{"compound": "SrGa2S2Se2", "space_group": "Cccm", "system": "neutral S_Se center, supercell size: 42 atoms, reference: pure elements", "method": "HSE06", "energy of formation [eV]": -0.2}